When MnMo2O8 [P-1] (at 600 K) is calculated with r2SCAN+U+rVV10, the phonon frequency at 50% of cumulative κ_lat (grain size 100 nm) is 72 cm^-1 and the phonon frequency at 90% of cumulative κ_lat (grain size 100 nm) is 388 cm^-1.

When PuSi2 [P6/mmm] is calculated with PBEsol, the electronic mean free path λ at room temperature weighted by contribution to the current is 4.8 nm and the unsigned degree of spin polarization of the electric current is 0.0 %.

We ran r2SCAN+rVV10 and r2SCAN on YPSe3S [P-1] and found that its ν of the strongest IR band is 516 cm^-1, its integrated intensity of the strongest infrared absorption band is 321 km/mol, its total intensity of the IR-active modes is 1429 km/mol and its highest polar longitudinal optical phonon frequency is 533 cm^-1.

We ran r²SCAN on bcc Cr (at 300 K) and found that its cubic-to-harmonic force ratio in percent at classical thermal displacements is 8, its Γ_4ph as a percentage of Γ_total for heat-carrying phonons is 10 and its percentage of lattice thermal conductivity from wave-like tunnelling is 0.00.